DFT results

compound, symmetry, system, functional, remark, result, measured
orthorhombic molybdenum trioxide, Cmcm, -, rev-vdW-DF2, -, ΔH_f -2.06 eV/atom, "MoO3 (orthorhombic MoO3 type, Pnma): formation enthalpy -180.3 kcal/mol (298 K)"
rhombohedral HZO, R-3m, -, r2SCAN meta-GGA, -, harmonic mean of the directional hole effective masses 0.716 mₑ, -
hexagonal silica, P6_222, 6 GPa, HSEsol, -, calculated energy band gap 7.35 eV, SiO2 (phase not stated) at ambient pressure: band gap 9.0 eV (300 K)
trigonal Ni3Si5Bi, P3m1, -, SevenNet-0 (machine-learned potential), -, softest optical mode frequency at q = 0 (negative if unstable) 30.94 cm^-1, -
orthorhombic hafnium zirconium niobium nitride HfZr2Nb2N5, Immm, -, GGA-PBEsol, -, lattice parameter along the a axis 3.148 Å; unit-cell parameter b 4.477 Å; c 15.85 Å; ρ 9.171 g cm⁻³; ⟨d_NN⟩ 2.215 Å; min. Nb–1NN distance 2.197 Å, -
Cd3SSeTe, P3m1, -, Stillinger-Weber (force field), -, elastic tensor component C44 26.46 GPa; Poisson's ratio ν_H in the Hill approximation 0.268; isotropic aggregate V_P 3.946 km s⁻¹; polycrystalline transverse sound velocity 2.222 km s⁻¹; Θ_D (elastic) 240.6 K, -
tetragonal calcium bismuth niobium oxide Ca2BiNbO6, I4/m, -, r2SCAN meta-GGA, -, ρ 5.634 g cm⁻³; ⟨d_NN⟩ 2.113 Å; lattice parameter along the a axis 5.779 Å; c 8.436 Å; average distance from the Ca site to its 8 nearest neighbors 2.699 Å, -
BiSbS2, P3m1, "+3.6% biaxial strain in the (0001) plane, other dimensions held", PBE+D3(BJ), -, calculated energy band gap 0.00 eV, -
2H-ScCuO2, P63/mmc, -1.2% biaxial strain in the (10-10) plane, r2SCAN meta-GGA, without LO-TO splitting, maximum zone-center phonon frequency (no LO-TO splitting) 772 cm^-1, -
hexagonal indium vanadium nitride In3V3N8, P-6, ε_biax = -0.8% in the (0001) plane, PET-OMat-S+D3(BJ) (machine-learned potential), -, cell volume per atom 14.6 Å³ per atom, -
GeInSbTe4, -, two-dimensional crystal, GGA-PBE, doubtful: it includes the strain energy of another functional's geometry, ΔH_f -0.13 eV/atom, -
tetragonal hafnium zirconium oxide Hf3ZrO8, I-42m, +3% biaxial (100) strain at constant perpendicular cell length, GGA-PBE, doubtful, E(ε) − E(0) 19.82 meV per atom, -
TiMo3N4, P2/m, +0.8% biaxial strain in the (001) plane, GGA-PBEsol, -, D(E) averaged from about 0.2 eV below to about 0.2 eV above E_F 0.416 states/eV per atom; E(ε) − E(0) 2.526 meV per atom; half-trace of the in-plane stress tensor (compression negative) 5.535 GPa, -
indium gallium selenide InGaSe2, -, "two-dimensional crystal, ε = +3.2% along the shortest lattice translation, zero transverse strain", GGA-PBEsol, doubtful, E_vac − E_VBM 5.82 eV, -
hexagonal calcium lithium arsenide CaLiAs, P-62m, -, GGA-PBE, -, calculated energy band gap 1.26 eV, -
orthorhombic ZnSnCSe, I2_12_12_1, -, GGA-PBE, -, largest C–ligand distance in the first coordination shell 2.183 Å, -